First-principles data

- MgZn3S2SeTe (Pm): HSE06 (remark: doubtful: it includes the strain energy of another functional's geometry) energy of mixing from Zn4S2SeTe and Mg4S2SeTe in the Pm structure 35.06 meV/atom
- ordered Mg0.5Zn0.5S0.5Se0.25Te0.25 (#6): HSE06 (remark: doubtful: it includes the strain energy of another functional's geometry) energy of mixing from Zn4S2SeTe and Mg4S2SeTe in the Pm structure -4.809 meV/atom